* SnPtTe4 (P2/m, no. 10): optB88-vdW average DOS within approximately ±0.4 eV of the Fermi level 0.416 states/eV per atom
* CuIn5Se8 (F-43m, no. 216), neutral vacant In site (4-fold site), 28-atom cell: PBEsol average DOS within approximately ±0.4 eV of the Fermi level 0.563 states/eV per atom
* In2V2O3S3 (C2, no. 5): LDA average DOS within approximately ±0.4 eV of the Fermi level 0.442 states/eV per atom, near-E_F spin polarization 71.39 %, largest on-site spin moment 1.769 μ_B
* Hf3Zr2N5 (C2/m, no. 12), neutral N self-interstitial, 30-atom cell: r2SCAN+rVV10 average DOS within approximately ±0.4 eV of the Fermi level 0.252 states/eV per atom
* RhCd2 (P4/mmm, no. 123), neutral Rh-on-Cd antisite, under -0.8% of biaxial strain in the (001) plane, 24-atom cell: LDA average DOS within approximately ±0.4 eV of the Fermi level 0.512 states/eV per atom
* Ag2Cu2Al (I4mm): PBEsol average DOS within approximately ±0.4 eV of the Fermi level 0.267 states/eV per atom
* PdAu2Ag2Sb (P-4m2, no. 115), Cd replacing Ag (next to 4 Au and 4 Pd), 25% Cd: PBE average DOS within approximately ±0.4 eV of the Fermi level 0.415 states/eV per atom
* TiTaCN (R3m, no. 160), Se replacing C, 1 in 7: r²SCAN average DOS within approximately ±0.4 eV of the Fermi level 0.377 states/eV per atom
* RuCu (R-3m, no. 166): AM05 average DOS within approximately ±0.4 eV of the Fermi level 1.060 states/eV per atom
* Zr2TiPtSi4 (Pm, no. 6), neutral Ti-on-Zr antisite (site 2 of 2), 32-atom cell: PBE average DOS within approximately ±0.4 eV of the Fermi level 0.561 states/eV per atom
* AgSe3 (Im-3m, no. 229): WC (remark: doubtful) average DOS within approximately ±0.4 eV of the Fermi level 0.485 states/eV per atom
* Si7CGe6 (Cm, no. 8): revPBE average DOS within approximately ±0.4 eV of the Fermi level 0.074 states/eV per atom
* CoNiCu2 (Cm), Pt substituting for Ni (next to 4 Co, 6 Cu and 2 Ni), 25% Pt: AM05 average DOS within approximately ±0.4 eV of the Fermi level 1.025 states/eV per atom, near-E_F spin polarization -60.97 %, total spin moment per cell 7.918 μ_B, largest on-site spin moment 1.688 μ_B
* MgLaGa (P31m, no. 157), neutral Mg-on-La antisite, 27-atom cell: vdW-DF2 average DOS within approximately ±0.4 eV of the Fermi level 0.508 states/eV per atom
* L10 NiFe: vdW-DF-cx average DOS within approximately ±0.4 eV of the Fermi level 0.824 states/eV per atom, near-E_F spin polarization -26.85 %, largest on-site spin moment 2.518 μ_B; vs expt.: Fe0.5Ni0.5 (alloy, Fm-3m): ordered moment = 2.54 μB (single crystal, for Fe, 300 K, disordered, neutron scattering)
* NbWS4 (Pm): LDA average DOS within approximately ±0.4 eV of the Fermi level 0.418 states/eV per atom
* HfWO4 (Cmmm), Sb substituting for W, under -1% of biaxial strain in the (001) plane ({001} on the underlying tetragonal axes), 25% Sb: r2SCAN+D3(BJ)-ATM (remark: doubtful) average DOS within approximately ±0.4 eV of the Fermi level 0.397 states/eV per atom
* Sn4Si4C5Ge3 (Pm): r2SCAN+D3(BJ) average DOS within approximately ±0.4 eV of the Fermi level 0.119 states/eV per atom
* Hf4N3 (Fmmm, no. 69): revTPSS average DOS within approximately ±0.4 eV of the Fermi level 0.443 states/eV per atom
* Si5C (P-6m2): PBEsol average DOS within approximately ±0.4 eV of the Fermi level 0.164 states/eV per atom
* HgMnO3 (Pm-3m, no. 221): PBEsol+U (remark: doubtful) average DOS within approximately ±0.4 eV of the Fermi level 0.351 states/eV per atom, near-E_F spin polarization 20.43 %
* LiCu2P2 (I4/mmm): PBEsol average DOS within approximately ±0.4 eV of the Fermi level 0.198 states/eV per atom
* TiTaSi4 (Pmma, no. 51): PW91 average DOS within approximately ±0.4 eV of the Fermi level 0.358 states/eV per atom
* BaPtSb (P-6m2, no. 187), neutral vacant Sb site, 24-atom cell: r²SCAN average DOS within approximately ±0.4 eV of the Fermi level 0.509 states/eV per atom